Calculations on tetragonal ordered In₀.₈Ga₀.₂As₀.₈Sb₀.₂ in I4̄m2, no. 119 with mBEEF yield a theoretical Eg of 0.00 eV.

With r²SCAN+SOC, we obtain for hexagonal Al3 Ti1 Zr2 in P6₃/mmc, no. 194 a D(E) averaged from about 0.4 eV below to about 0.4 eV above EF of 0.858 states/eV per atom.

With rVV10+SOC, we obtain for tetragonal Al1 Au1 Ti1 (110) in I4mm, no. 107 (10.4 Å film) a D(E) averaged from about 0.2 eV below to about 0.2 eV above EF of 0.795 states/eV per atom.

Calculations on a film, in (111) orientation, of In2 La6 N1 (about 12 Å thick (on the ordered crystal's own axes), with Tl for the outermost In) with GGA-PBEsol yield a work function Φ of 3.05 eV.

With r²SCAN, we obtain for P_O (next to 2 Ta) in tetragonal Ba2 O6 Ru1 Ta1 in P4/mmm, no. 123 (1 in 24) a D(E) averaged from about 0.4 eV below to about 0.4 eV above EF of 0.240 states/eV per atom, a spin polarization P close to the Fermi level of -65.50 %, a net spin magnetization integrated over the cell of 5 μB and a maximum local spin moment of 0.805 μB.

With SOGGA, we obtain for orthorhombic Ga1 Ni1 Yb1 (001) in Pnma, no. 62 (3.7 Å film) (remark: doubtful: it includes the strain energy of another functional's geometry) a surface energy σ of 1.25 J/m².

Calculations on Au_In in beta-W-type Nb₃In (6.25% Au) with GGA-PBEsol yield a D(E) averaged from about 0.4 eV below to about 0.4 eV above EF of 1.252 states/eV per atom.

Calculations on monoclinic ordered Sc₀.₄In₀.₄Ga₀.₂N in C2/m, no. 12 with HISS yield a theoretical lowest direct bandgap of 3.318 eV.

Calculations on orthorhombic Mg1 Pb4 S4 Se1 in Imm2, no. 44 with PET-MAD-S 1.6 (machine-learned potential) yield a frequency of the lowest Γ-point optical mode (negative values denote imaginary frequencies) of -110.5 cm^-1.

With r²SCAN, we obtain for Ir_Al in 211 MAX phase Ti₂AlC (12.5% Ir) an a-axis lattice constant of 3.039 Å, a c-axis lattice parameter of 13.69 Å, an avg. dopant–NN distance (12 neighbors) of 2.929 Å and a volume change per atom of -1.226 %.

With r²SCAN, we obtain for Bi_Se (3-fold site) in a sheet of Sb1 Se2 (1 in 48) a theoretical widest band gap in the vicinity of the Fermi level of 0.898 eV and a theoretical energy gap between occupied and unoccupied states of 0.233 eV.

Calculations on tetragonal ordered Cd₀.₄Hg₀.₄Zn₀.₂Se (100) in I4̄m2, no. 119 (6.4 Å film) with r²SCAN+rVV10 yield a conduction band minimum below the vacuum level of 4.38 eV.